Calculated properties

According to ωB97M-V//ωB97X-D3(BJ), Ba⁺ production in the gas phase through e⁻ + BaF → Ba⁺ + F + 2e⁻ (remark: not checked against measurements) has a thermodynamic threshold energy at 0 K of 11.11 eV.
According to r2SCAN-D4//ωB97X-D3(BJ), the gas-phase ion-pair formation e⁻ + AlCl(SH) → AlCl⁺ + SH⁻ + e⁻ (remark: not checked against measurements) has a thermodynamic threshold energy at 0 K of 9.07 eV.
At the B2GP-PLYP-D3(BJ)//ωB97X-D3(BJ) level, the gas-phase dissociative electron attachment e⁻ + InMe2(hfac) → InMe(hfac)⁻ + CH3 (hfac: hexafluoroacetylacetonato) (remark: not checked against measurements) shows a thermodynamic threshold energy at 0 K of 0.42 eV.
According to B2GP-PLYP-D3(BJ)//ωB97X-D3(BJ), the gas-phase ion-pair formation e⁻ + SnF2I → SnF2⁺ + I⁻ + e⁻ (remark: not checked against measurements) has a thermodynamic threshold energy at 0 K of 8.74 eV.
At the B2GP-PLYP-D3(BJ)//ωB97X-D3(BJ) level, Ru⁻ production from gas-phase RuF by electron attachment with F atom loss (remark: not checked against measurements; includes a large, rough spin-orbit shift; an atom's spin-orbit lowering may be too small) shows a thermodynamic threshold energy at 0 K of 3.41 eV.
At the CCSD(T)//ωB97X-D3(BJ) level, the InF(OH)⁻ + OH channel of dissociative attachment to InF(OH)2 in the gas phase (remark: not checked against measurements) shows a thermodynamic threshold energy at 0 K of 0.71 eV.
At the ωB97M-V//ωB97X-D3(BJ) level, the gas-phase electron-impact dissociative ionization SiFBr3 + e⁻ → Br⁺ + SiFBr2 + 2e⁻ (remark: not checked against measurements) shows a thermodynamic threshold energy at 0 K of 15.63 eV.
At the r2SCAN-D4//ωB97X-D3(BJ) level, the gas-phase dissociative electron attachment e⁻ + Hf(OtBu)3 → Hf(OtBu)2 + OtBu⁻ (remark: not checked against measurements) shows a thermodynamic threshold energy at 0 K of 3.58 eV.
According to ωB97M-V//ωB97X-D3(BJ), the gas-phase dissociative ionization e⁻ + TiCp(OH) → TiCp + OH⁺ + 2 e⁻ (remark: not checked against measurements; a ground state's spin is unsure) has a thermodynamic threshold energy at 0 K of 18.49 eV.
At the ωB97M-V//ωB97X-D3(BJ) level, the gas-phase ion-pair formation e⁻ + AsMe → As⁻ + CH3⁺ + e⁻ (remark: not checked against measurements) shows a thermodynamic threshold energy at 0 K of 11.34 eV.
According to PBE0-D3(BJ)//ωB97X-D3(BJ), the gas-phase ion-pair formation e⁻ + ZnCl(OiPr) → Zn(OiPr)⁺ + Cl⁻ + e⁻ (remark: not checked against measurements) has a thermodynamic threshold energy at 0 K of 8.94 eV.
At the PBE0-D3(BJ)//ωB97X-D3(BJ) level, the gas-phase electron-impact dissociative ionization e + CHI → CH⁺ + I + 2e (remark: a ground state's spin is unsure) shows a thermodynamic threshold energy at 0 K of 13.79 eV.
According to r2SCAN-D4//ωB97X-D3(BJ), the gas-phase dissociative ionization e⁻ + RhCp(thf) → Rh(thf)⁺ + Cp + 2 e⁻ (thf: tetrahydrofuran) (remark: not checked against measurements) has a thermodynamic threshold energy at 0 K of 9.48 eV.
According to ωB97M-V//ωB97X-D3(BJ), the gas-phase dissociative ionization e⁻ + AsCl2(NHtBu) → AsCl(NHtBu) + Cl⁺ + 2 e⁻ (remark: not checked against measurements) has a thermodynamic threshold energy at 0 K of 16.32 eV.
At the r2SCAN-D4//ωB97X-D3(BJ) level, the gas-phase dissociative ionization e⁻ + Al(NCO)2 → Al(NCO)⁺ + NCO + 2 e⁻ (remark: not checked against measurements) shows a thermodynamic threshold energy at 0 K of 12.30 eV.
According to CCSD(T)//ωB97X-D3(BJ), the gas-phase dissociative electron attachment e⁻ + SeH(NMe2) → Se(NMe2)⁻ + H (remark: not checked against measurements) has a thermodynamic threshold energy at 0 K of 1.28 eV.
At the PBE0-D3(BJ)//ωB97X-D3(BJ) level, the formation of the CBr3⁺/F⁻ ion pair in electron collisions with free CFBr3 molecules (remark: not checked against measurements) shows a thermodynamic threshold energy at 0 K of 8.88 eV.
According to CCSD(T)//ωB97X-D3(BJ), the production of OH⁻ plus Lu(OH) by dissociative attachment of a free electron to vapor-phase Lu(OH)2 (remark: not checked against measurements) has a thermodynamic threshold energy at 0 K of 2.65 eV.
At the PBE0-D3(BJ)//ωB97X-D3(BJ) level, the gas-phase dissociative electron attachment e⁻ + FeCpCl(CO) → FeCp(CO)⁻ + Cl (remark: not checked against measurements; a ground state's spin is unsure) shows a thermodynamic threshold energy at 0 K of 2.69 eV.
According to PBE0-D3(BJ)//ωB97X-D3(BJ), the gas-phase electron-impact dissociative ionization ZrOCl2 + e⁻ → O⁺ + ZrCl2 + 2e⁻ (remark: not checked against measurements) has a thermodynamic threshold energy at 0 K of 21.20 eV.
At the r2SCAN-D4//ωB97X-D3(BJ) level, the gas-phase dissociative ionization e⁻ + CHClI2 → CHClI⁺ + I + 2 e⁻ shows a thermodynamic threshold energy at 0 K of 9.74 eV.
According to CCSD(T)//ωB97X-D3(BJ), dissociative electron attachment to gas-phase ScH2 yielding ScH⁻ + H (remark: not checked against measurements) has a thermodynamic threshold energy at 0 K of 1.99 eV.
According to PBE0-D3(BJ)//ωB97X-D3(BJ), the gas-phase dissociative ionization e⁻ + Au(CNMe) → Au + CNMe⁺ + 2 e⁻ (CNMe: methyl isocyanide) (remark: not checked against measurements) has a thermodynamic threshold energy at 0 K of 12.24 eV.
At the ωB97M-V//ωB97X-D3(BJ) level, the Mo(CO)5⁻ + PH3 channel of dissociative attachment to Mo(CO)5(PH3) in the gas phase (remark: not checked against measurements) shows a thermodynamic threshold energy at 0 K of -0.40 eV.
At the ωB97M-V//ωB97X-D3(BJ) level, the ion-pair process e⁻ + W(C2H4)(CO)5 → [W(C2H4)(CO)4]⁻ + [CO]⁺ + e⁻ (gas phase) (remark: not checked against measurements) shows a thermodynamic threshold energy at 0 K of 14.15 eV.
According to PBE0-D3(BJ)//ωB97X-D3(BJ), the gas-phase dissociative ionization e⁻ + CrOCl3 → CrOCl2 + Cl⁺ + 2 e⁻ (remark: not checked against measurements) has a thermodynamic threshold energy at 0 K of 15.13 eV.
According to CCSD(T)//ωB97X-D3(BJ), the gas-phase electron-impact dissociative ionization MnS2 + e⁻ → S⁺ + MnS + 2e⁻ (remark: not checked against measurements) has a thermodynamic threshold energy at 0 K of 13.07 eV.
At the B2GP-PLYP-D3(BJ)//ωB97X-D3(BJ) level, dissociative electron attachment to gas-phase Al(SiH3)Cl2 yielding Al(SiH3)Cl⁻ + Cl (remark: not checked against measurements) shows a thermodynamic threshold energy at 0 K of 3.16 eV.
At the CCSD(T)//ωB97X-D3(BJ) level, the gas-phase dissociative ionization e⁻ + SiH3SiH → Si(SiH3)⁺ + H + 2 e⁻ (remark: not checked against measurements) shows a thermodynamic threshold energy at 0 K of 10.84 eV.
According to B2GP-PLYP-D3(BJ)//ωB97X-D3(BJ), dissociative electron attachment to gas-phase SiHFClI yielding SiHFCl⁻ + I (remark: not checked against measurements) has a thermodynamic threshold energy at 0 K of 1.26 eV.
At the ωB97M-V//ωB97X-D3(BJ) level, the gas-phase dissociative electron attachment e⁻ + SiMeEt → SiEt⁻ + CH3 (remark: not checked against measurements) shows a thermodynamic threshold energy at 0 K of 2.47 eV.
At the ωB97M-V//ωB97X-D3(BJ) level, the formation of the AsH⁺/Br⁻ ion pair in electron collisions with free AsHBr molecules (remark: not checked against measurements) shows a thermodynamic threshold energy at 0 K of 8.75 eV.